Simulation summary

Within r²SCAN, gallium replacing tin (next to 3 Si and 1 Sn) in Sn<sub>3</sub>GeSi<sub>12</sub> [No. 8] (substituted fraction x = 1/9) is found to have a ΔE<sub>sub</sub> of -0.68 eV.

Within LDA, the (100) surface of SrCoSi [P4/nmm] (7.7 Å film) is found to have a vacuum work function of 3.45 eV.

Within PBEsol, the (100) surface of Mn3Co4Ga [I4/mmm] (7.9 Å film) is found to have an E<sub>surf</sub> of 2.66 J/m².

Within HSEsol, a neutral V vacancy in MgVRu2 [P4/mmm] (32-atom cell) is found to have a mean density of states in a window of roughly ±0.4 eV centred on E<sub>F</sub> of 0.598 states/eV per atom.

Ca<sub>3</sub>MgMo<sub>4</sub>O<sub>16</sub> [No. 5] was studied in TM (remark: doubtful: it includes the strain energy of another functional's geometry), where its E<sub>f</sub> equals -2.47 eV atom⁻¹.

Within r²SCAN, TiCrAl<sub>6</sub> [No. 123] is found to have a magnetization M of 0.29 μB per atom.

A neutral O interstitial in In3AlN4 [Amm2] (32-atom cell) was studied in HSE06, where its calculated widest gap in the density of states around E<sub>F</sub> equals 1.418 eV and its calculated E<sub>LUMO</sub> − E<sub>HOMO</sub> equals 1.418 eV.

CaLa<sub>2</sub>Ag<sub>3</sub>Au<sub>3</sub> [No. 189] was studied in HSE06, where its mean density of states in a window of roughly ±0.4 eV centred on E<sub>F</sub> equals 0.540 states/eV per atom and its alloy formation enthalpy from the P6/mmm parent compounds CaLa<sub>2</sub>Ag<sub>6</sub> and CaLa<sub>2</sub>Au<sub>6</sub> equals -22.35 meV per atom.

Within r2SCAN+SOC, LiTaRuSi [F-43m] is found to have a hole effective mass m<sub>h</sub>* harmonically averaged over directions of 0.627 m_0.

Within HSE06, indium replacing zinc in a sheet of SnZnS<sub>2</sub> (substituted fraction x = 1/8) is found to have a lattice parameter a of 3.849 Å, a b-axis lattice constant of 10.42 Å, a vertical distance between the top and bottom atoms of 3.340 Å, an average of the 4 shortest interatomic distances from the doping site of 2.665 Å and a change in the in-plane area per atom of 1.498 %.

Within r²SCAN, tin replacing aluminum in zinc-blende AlAs [No. 216] (25% Sn substitution) (remark: doubtful) is found to have a net spin magnetisation per cell of 0.191 μ_B and a largest local spin magnetic moment μ<sub>spin</sub> of 0.044 μ_B.

Within MACE-MPA-0 (machine-learned potential), Nb<sub>5</sub>W<sub>3</sub> [No. 65] is found to have a θ<sub>D</sub>^el of 301.9 K.